(001) CoWP surface in Pnma, 6.7 Å film by PBE → density of states N(E) averaged over approximately E$_{F}$ ± 0.2 eV 0.709 states/eV per atom
(010) CoNiB$_{2}$ surface in Amm2, 7.2 Å film by PBEsol → density of states N(E) averaged over approximately E$_{F}$ ± 0.2 eV 0.593 states/eV per atom
Sn, (001) film, about 9 Å thick, with As for the outermost Sn by PBEsol → density of states N(E) averaged over approximately E$_{F}$ ± 0.2 eV 0.634 states/eV per atom
(11-20) RhCo surface in R-3m, 7.8 Å film by PBEsol → density of states N(E) averaged over approximately E$_{F}$ ± 0.2 eV 1.511 states/eV per atom, spin polarisation in the vicinity of the Fermi level -21.40 %, maximum site-projected spin moment 1.922 μ_B
B1 ScP by PBE → density of states N(E) averaged over approximately E$_{F}$ ± 0.2 eV 0.127 states/eV per atom
(100) MgNi$_{2}$AgGe$_{2}$ surface in Pmn2$_{1}$, 4.0 Å film by PBE → density of states N(E) averaged over approximately E$_{F}$ ± 0.2 eV 0.638 states/eV per atom
hcp Ag by PBE → density of states N(E) averaged over approximately E$_{F}$ ± 0.2 eV 0.293 states/eV per atom, Fermi-surface average of v$_{F}$ 13.16 10⁵ m/s
TiAl in C2/m, (010) surface, 7.3 Å film by PBE → density of states N(E) averaged over approximately E$_{F}$ ± 0.2 eV 0.918 states/eV per atom
TiAu4 in I4/m, (110) surface, 4.5 Å film by r2SCAN → density of states N(E) averaged over approximately E$_{F}$ ± 0.2 eV 0.682 states/eV per atom
W$_{2}$GeSi$_{3}$ in P4mm by rev-vdW-DF2 → density of states N(E) averaged over approximately E$_{F}$ ± 0.2 eV 0.129 states/eV per atom
(100) Pt$_{2}$GeSi surface in Pmn2$_{1}$, 9.1 Å film by PW91 (remark: doubtful) → density of states N(E) averaged over approximately E$_{F}$ ± 0.2 eV 0.398 states/eV per atom
VMn in Pm-3m by PBE → density of states N(E) averaged over approximately E$_{F}$ ± 0.2 eV 0.374 states/eV per atom, Fermi-surface average of v$_{F}$ 4.799 10⁵ m/s
(010) NiCu$_{5}$ surface in C2/m, 3.8 Å film by r2SCAN (remark: doubtful) → density of states N(E) averaged over approximately E$_{F}$ ± 0.2 eV 0.521 states/eV per atom
FePd in P6$_{3}$/mmc by PBE → density of states N(E) averaged over approximately E$_{F}$ ± 0.2 eV 0.888 states/eV per atom, Fermi-surface average of v$_{F}$ 3.549 10⁵ m/s, spin polarisation in the vicinity of the Fermi level -69.02 %, maximum site-projected spin moment 2.989 μ_B; vs measured: FePd (CuAuI type, P4/mmm): ordered moment 2.85 μB (for Fe)
(001) HfTa$_{2}$Si$_{6}$ surface in C222, 6.6 Å film by LDA → density of states N(E) averaged over approximately E$_{F}$ ± 0.2 eV 0.879 states/eV per atom
(100) D023 ZrAl$_{3}$ surface, 10.0 Å film by LDA → density of states N(E) averaged over approximately E$_{F}$ ± 0.2 eV 0.423 states/eV per atom